{"formula": "the gas-phase ligand exchange WH2Cp2 + AlCl3 → WHCp2Cl + AlHCl2", "xc": "ωB97X-D3(BJ)", "entropy of the singlet transition state relative to the separated reactants at 298 K and 1 bar [J/(mol K)]": -175.3, "ΔZPVE from the separated reactants to the singlet TS [kJ mol⁻¹]": 2.1}
{"formula": "Ir(111), with a quarter layer of O in fcc hollows (2×2)", "case": "O atom (bonded to H, and to Ir of the surface) of intact adsorbed OH, coverage 0.98 per nm²", "xc": "RPBE ΔSCF on r2SCAN+rVV10 geometries", "O 1s BE (vs. EF, one-point calibration to experiment) [eV]": 529.58}
{"formula": "B in place of one Mo atom 4.0 Å below the stepped Mo(321) surface", "xc": "rev-vdW-DF2", "z(B) − z(top atoms of clean surface) [Å]": -3.92, "distance of B from the ideal lattice position [Å]": 0.60, "nearest-neighbor B–Mo distance [Å]": 2.34, "Bader effective charge of B [e]": -0.66, "largest host-lattice atomic displacement u_max [Å]": 0.13}
{"formula": "reaction Ru(C6H6)(tmm)(g) + 8 O3(g) → Ru(s) + C6H6(g) + 4 CO2(g) + 3 H2(g) + 8 O2(g)", "case": "tmm: trimethylenemethane", "xc": "optB88-vdW//rev-vdW-DF2", "remark": "this method missed its lab check, putting depositions too far uphill", "E_elec(products) − E_elec(reactants) [eV]": -28.43, "thermodynamic driving force as ΔG of reaction at 200 °C, each gas at 1 bar [eV]": -33.32, "thermodynamic driving force as ΔG of reaction at 300 °C, each gas at 1 bar [eV]": -34.26, "thermodynamic driving force as ΔG of reaction at 400 °C, each gas at 1 bar [eV]": -35.19}
{"formula": "amorphous InGaZnO4", "case": "In atom (bonded to 6 O; 2.80 Å from the defect) at interstitial H (charge +1; as a hydroxyl; nearest metals Zn at 2.3 Å, Zn at 2.3 Å, Zn at 2.6 Å, Zn at 2.6 Å and In at 2.8 Å)", "xc": "LAK on r2SCAN geometries", "remark": "such values missed their lab check, which had only other elements; a learned potential made the glass", "¹¹⁵In nuclear quadrupole coupling constant (C_Q) [MHz]": -141}
{"formula": "rearranged form of bare β-Si3N4(0001)", "case": "recoil ejection of N from the surface, kick 25° from the outward normal at a random open azimuth to the N atom, which has 2 N-Si bonds to the surface and is outermost, 1.50 nm² cell at 0 K, one trajectory after a recoil of 9.981 eV", "xc": "r2SCAN molecular dynamics", "site-projected magnetic moment of the N (atomic spheres) at 5.5 fs [μ_B]": 0.00, "site-projected magnetic moment of the N (atomic spheres) at 10.93 fs [μ_B]": 0.00, "site-projected magnetic moment of the N (atomic spheres) at 19.22 fs [μ_B]": 1.30, "site-projected magnetic moment of the N (atomic spheres) at 32.82 fs [μ_B]": 1.65, "site-projected magnetic moment of the N (atomic spheres) at 53.47 fs [μ_B]": 1.84}
{"formula": "AlN(0001) with every outermost Al singly capped (NH2:NH3 = 3:1), after adsorptive uptake of 4.0 HF nm⁻²", "case": "removal of one surface atom as AlF3(g), periodic surface cell, 1.00 nm² in area", "xc": "RPBE//r2SCAN+rVV10", "remark": "not checked against measurements; an upper bound; the polar slab has an unscreened field", "removal energy at the easiest site found, with any ligands taken from the surface [eV]": 6.44}
{"formula": "O-site F dopant in amorphous InGaZnO (In/Ga/Zn = 3/2/1)", "case": "O site, first shell in the undefected cell: 2 Ga at 1.98, 2.11 Å + 2 In at 2.12, 2.19 Å", "xc": "r²SCAN", "remark": "a learned potential made the glass; not checked against measurements; one site in one model", "O-vacancy filling reaction energy vs. ½F2 (q_empty = 0, q_filled = +1, EF at CBM, favorable below zero) [eV]": -4.69, "O-vacancy filling reaction energy vs. ½F2 (q_empty = +2, q_filled = +1, EF at CBM, favorable below zero) [eV]": -4.50}